Calculated properties

We ran PET-OMAD-S (machine-learned potential) on tetragonal Mg2YSi2 in P4/mmm, #123 (remark: without LO-TO splitting) and found that its ω_max(Γ) is 481 cm⁻¹.
We ran DFT (LDA) on Mg3Au2In in P4/mmm (remark: without LO-TO splitting) and found that its ω_max(Γ) is 279 cm⁻¹.
When cubic Ca3AuN in Pm-3m, #221 (-1.2% [001] uniaxial strain) is calculated with PET-MAD-S 1.6 (machine-learned potential) (remark: without LO-TO splitting), the ω_max(Γ) is 373 cm⁻¹.
When orthorhombic Ag3As in Pmmn, #59 is calculated with DFT-PBEsol (remark: without LO-TO splitting), the ω_max(Γ) is 161 cm⁻¹.
When HfZrSe3Te in P3m1 (-1% biaxial strain in the (0001) plane) is calculated with rVV10 (remark: without LO-TO splitting), the ω_max(Γ) is 244 cm⁻¹.
We ran DFT-r2SCAN on monoclinic GaSc2BP4 in Pm, #6 (remark: without LO-TO splitting) and found that its ω_max(Γ) is 623 cm⁻¹.
We ran DFT-PBEsol on tetragonal AuMg2AlTe4 in I-42m, #121 (at a pressure of 1.5 GPa) (remark: without LO-TO splitting) and found that its ω_max(Γ) is 315 cm⁻¹.
We ran DFT-r2SCAN on tetragonal Cs2ZrBr5I in I4mm, #107 (-0.8% (100) biaxial strain) (remark: without LO-TO splitting) and found that its ω_max(Γ) is 225 cm⁻¹.
When Mg2STe in R-3m is calculated with DFT-r2SCAN (remark: without LO-TO splitting), the ω_max(Γ) is 329 cm⁻¹.
When trigonal LiRuF6 in P312, #149 (+1% (11-20) biaxial strain) is calculated with DFT-PBEsol (remark: without LO-TO splitting), the ω_max(Γ) is 639 cm⁻¹.
We ran GAM on cubic NaGaH4 in F-43m, #216 (remark: without LO-TO splitting) and found that its ω_max(Γ) is 1817 cm⁻¹.
We ran DFT-HSE06 on tetragonal Zn2SnSiAs4 in I-42m, #121 (+1.6% (001) biaxial strain) (remark: without LO-TO splitting) and found that its ω_max(Γ) is 404 cm⁻¹.
We ran DFT-PBEsol on monoclinic Ba3SrPb2S8 in C2, #5 (remark: without LO-TO splitting) and found that its ω_max(Γ) is 301 cm⁻¹.
When tetragonal CaRhNiSn2 in I-4m2, #119 is calculated with DFT-r2SCAN (remark: without LO-TO splitting), the ω_max(Γ) is 233 cm⁻¹.
We ran EAM (force field) on orthorhombic TiPt5 in Cmmm, #65 (remark: without LO-TO splitting) and found that its ω_max(Γ) is 241 cm⁻¹.
We ran DFT-r2SCAN on trigonal GaSiO3 in P-31m, #162 (+0.75% [0001]/[11-20] shear strain) (remark: without LO-TO splitting) and found that its ω_max(Γ) is 828 cm⁻¹.
When rhombohedral Pt3B2 in R-3c, #167 is calculated with DFT-PBEsol (remark: without LO-TO splitting), the ω_max(Γ) is 570 cm⁻¹.
When AlB2P3 in P3m1 (at 12 GPa) is calculated with DFT-PBEsol (remark: without LO-TO splitting), the ω_max(Γ) is 791 cm⁻¹.
When orthorhombic CsLi2P in Pmmn, #59 is calculated with PET-OMat-S (machine-learned potential) (remark: without LO-TO splitting), the ω_max(Γ) is 452 cm⁻¹.
We ran DFT-r2SCAN on cubic WSe3 in Im-3, #204 (-2% (001) biaxial strain) (remark: without LO-TO splitting) and found that its ω_max(Γ) is 287 cm⁻¹.
We ran DFT-r2SCAN on monoclinic Mg4Te3S in Cm, #8 (remark: without LO-TO splitting) and found that its ω_max(Γ) is 309 cm⁻¹.
We ran r2SCAN+D3(BJ) on orthorhombic PtNO2F6 in Cmmm, #65 (at a pressure of 1.5 GPa) (remark: without LO-TO splitting) and found that its ω_max(Γ) is 2450 cm⁻¹.
We ran DFT-HSE06 on rhombohedral Mg4HgSSe4 in R3m, #160 (remark: without LO-TO splitting) and found that its ω_max(Γ) is 368 cm⁻¹.
When monoclinic CsRbK2I4 in P2/m, #10 (at a pressure of 4 GPa) is calculated with DFT-PBEsol (remark: without LO-TO splitting), the ω_max(Γ) is 165 cm⁻¹.